- A15 V3Sb in Pm-3n, As substituting for Sb, 1 in 8: r2SCAN+D3(BJ)+SOC substitution energy -0.85 eV
- Pt<sub>2</sub>Cu<sub>2</sub>Al in No. 166, point defect Fe<sub>Pt</sub>, 1 in every 14 substituted: MACE-MPA-0 (machine-learned potential) substitution energy 0.10 eV